bare Si0.5Ge0.5(100), with buckled dimers (p(2×2)), As atom (in AsH2; bonded to 2 H, and to Si of the surface) of reacted AsH3 (split into AsH2 (on Si) and H (on Si)), coverage 0.82 per nm²; r2SCAN on r2SCAN+rVV10 geometries (remark: one random arrangement of the alloy; other products may be lower); initial-state Bader charge of As (no core hole) 0.15 e; Bader charge on As in the core-hole state, including the charge of the hole 0.02 e; increase in the adsorbate's Bader electron population with the core hole (an overestimate of the charge transfer) 0.57
platinum (Fm3̄m), As on Pt's site at the coherent twin boundary on (111); DFT-r2SCAN; net atomic charge of As from Bader analysis, site nearest the fault plane 0.51 e; d_min(As–X) at the site nearest the fault plane, X = any neighboring atom 2.616 Å; Bader charge of As far from the fault 0.51 e; distance between As and its closest neighboring atom, far from the fault 2.655 Å; defect relaxation volume away from the fault, in the bulk-like region 1.1 Å^3
clean GaAs(110) surface, surface As atom (bonded to 3 Ga, and to Si of the adsorbate; 0.3 Å below the adsorbate-free surface's top heavy atom) beside the adsorbed product of the step Si2Cl6 → SiCl3* + SiCl3* (SiCl3 = trichlorosilyl), adsorption density 0.74 nm⁻²; r2SCAN on r2SCAN+rVV10 geometries (remark: the product may have lower forms); initial-state Bader charge of As (no core hole) -0.79 e; Bader charge on As in the core-hole state, including the charge of the hole -0.93 e
CuAu-type In₀.₅Ga₀.₅As, Tc incorporated on the Ga sublattice, (001) layers occupied alternately by In and Ga (in practice a mostly random solid solution), charge q = 0; DFT-r2SCAN; As Bader charge (mean of 4 atoms, 2.4 Å from defect centre) -0.58 e; Ga Bader charge (mean of 4 atoms, 4.1 Å from defect centre) 0.66 e; In Bader charge (mean of 7 atoms, 4.2 Å from defect centre) 0.69 e